DFT results

The B–vacancy complex (BC–VSi) in 4H-SiC (C(h) and Si(h) sites, M = 0 μB (q = +1) and 1 μB (q = 0)) was studied in HSE06 (remark: one charge is never the lowest (negative U); the same atoms are lower as another defect; the spin is unsure; it has rearranged away from the named sites; such energies were too low in their lab check), where its vertical emission energy if radiative (electron capture at charge +1) equals 0.36 eV, its vertical photoionization energy (electron release from charge 0) equals 1.46 eV, its vertical emission energy if radiative (hole capture at charge 0) equals 1.68 eV and its vertical photoionization energy (hole release from charge +1) equals 2.78 eV.
IM2 along the aqueous-phase pathway for Si–N bond breaking by the OH⁻ anion in the Si(OH)$_3$-NHSiH$_3$ cluster model of silicon nitride (6 further explicit waters, etchant at 1 mol/L, associative path; at this point: adduct) was studied in ωB97M-V/SMD//B3LYP-D4, where its Si-N Wiberg bond order (bond to the leaving group) equals 0.30, its intrinsic atomic orbital charge on the central Si equals 1.81 e and its intrinsic atomic orbital charge on the leaving N equals -0.94 e.
S at a subsurface interstitial site of the Ni-terminated δ-phase Ni$_2$Si(100) surface (lattice parameters ordered b < a < c, 1.9 atoms nm⁻² S, minimum-energy site at most 2.15 Å deep) was studied in rev-vdW-DF2 (remark: a host atom moved far off its site), where its vibrational frequency of S in the fixed host (lowest of three modes) equals 251 cm⁻¹, its vibrational frequency of S in the fixed host (middle of three modes) equals 284 cm⁻¹ and its vibrational frequency of S in the fixed host (highest of three modes) equals 292 cm⁻¹.
Within BEEF-vdW on rev-vdW-DF2 geometries, an ordered monolayer of the thiol C11H22S (R-SH → RS* + ½ H2, R = undec-10-enyl) on (100) face of bare copper (areal density 5.26 nm⁻², 2-molecule supercell) (remark: not checked against measurements; without the metal adatoms that real thiolates bind) is found to have a reaction energy per molecule (from the uncoated surface and the gas, negative if favourable) of -1.56 eV.
atomic S on the Mo(100) surface (1.3 S atoms/nm², most stable site) was studied in r2SCAN+rVV10 on rescaled rev-vdW-DF2 geometries (remark: the same calculation in rev-vdW-DF2 missed its lab check on pure metals), where its adsorption energy (S taken from gaseous H2S minus H2, negative if exothermic) equals -3.46 eV.
Within HSE06, La on Hf's site next to N on O's site in monoclinic HfO2 in P21/c (charge -1, spin 1/2, on the O site with 4 Hf at a mean 2.20 Å, about C1 symmetry, nucleus: Hf with 6 O at 2.05 to 2.24 Å and 1 N at 2.24 Å, 2.24 Å from the atom with the most spin) (remark: this charge is never the stable one) is found to have a net spin on the atom (in its Voronoi cell) of -0.005 electrons, a net p spin on the atom (in its PAW sphere) of -0.001 electrons and a net d spin on the atom (in its PAW sphere) of -0.006 electrons.
one vanadium atom on an unsupported 1H-MoSe$_2$ monolayer with two neighbouring columns of selenium removed was studied in RPBE on r2SCAN+rVV10 geometries (remark: the same calculation in r2SCAN+rVV10 missed its lab check), where its binding energy (at its deepest site, against the free atom, positive if bound) equals 4.24 eV, its energy relative to the free atom (at the transition state for passing through) equals -3.57 eV, its energy relative to an adatom on the pristine sheet (at its deepest site) equals -2.68 eV and its energy relative to an adatom on the pristine sheet (at the transition state for passing through) equals -2.01 eV.
ZrO$_2$:(Ge,Sn) in the polar Pca2₁ phase, on 3.12% and 3.12% of cation sites respectively (stress-free, single Zr$_{30}$GeSnO$_{64}$ special quasirandom structure, collective polarization reversal through the nonpolar tetragonal intermediate) was studied in LDA (remark: not checked against measurements), where its switching barrier equals 26.0 meV per formula unit, its energy of the reversed state relative to the start, with the dopants left in place equals 3.5 meV per formula unit and its spontaneous polarization (half the charge switched along c) equals 51.6 μC/cm².